Computed values

| Compound | Case | Functional | Remark | log₁₀ of the upper-bound high-pressure-limit rate coefficient in s⁻¹ at 200 °C | log₁₀ of the upper-bound high-pressure-limit rate coefficient in s⁻¹ at 300 °C | log₁₀ of the upper-bound high-pressure-limit rate coefficient in s⁻¹ at 400 °C |
|---|---|---|---|---|---|---|
| the gas-phase reaction [Mg(NCO)2]2 → 2 Mg(NCO)2 | - | a collision-limit estimate on ωB97M(2)//PBE0-D3(BJ) | not checked against measurements | -5.3 | -1.4 | 1.4 |
| the gas-phase reaction WOCl4(NCMe) → WOCl4 + MeCN | NCMe: acetonitrile | a collision-limit estimate on PBE0-D3(BJ) | not checked against measurements | 10.1 | 11.2 | 12.0 |